Q: What does PET-OMat-S (machine-learned potential) give for YRu₂GeSi (I4mm) (under biaxial strain of +3% in the (001) plane, other dimensions fixed) (remark: without LO-TO splitting)?
A: The ω_max(Γ) is 354 cm⁻¹.

Task: estimate the LDA result for Hf₂ZrRh (P4/mmm) (remark: doubtful: it includes the strain energy of another functional's geometry).
Answer: formation energy -0.4 eV per atom